We ran evGW@r2SCAN on RbCsGe2F6 (Pm) and found that its calculated band gap is 7.30 eV.